[r²SCAN] orthorhombic Nd7Ni6In2Sn [Amm2] (remark: 4f moments left out; the magnetic order is undecided): site magnetic moment (max.) = 0.32 Bohr magnetons, magnetisation μ_0M = 0.04 T, magnitude of the spin polarization at the Fermi level = 1 %
[r²SCAN] V3Mn5Si16 [P21/m] (remark: the magnetic order is undecided): magnetic moment per atom = 0.08 μB per atom
[r²SCAN] monoclinic Ba3Cd4O7 [C2/m]: magnetic moment per atom = 0.00 μB per atom
[r²SCAN] A-type Y2O3 [P-3m1]: heat of formation = -3.82 eV per atom; vs observed: Y2O3 (cubic, Ia-3): formation enthalpy = -455.4 kcal/mol (298 K)
[r²SCAN] monoclinic Ga9Ge2SiBiAs5 [C2], (100) facet: specific surface energy = 0.54 J/m2
[r²SCAN] rhombohedral MnCo3Al4 [R-3m], (11-20) facet: specific surface energy = 1.93 J/m2
[r²SCAN] hexagonal LaNi2H6 [P6/mmm]: bulk modulus = 101 GPa
[r²SCAN] orthorhombic Cs2NdTbTe4 [Pmma]: heat of formation = -1.68 eV per atom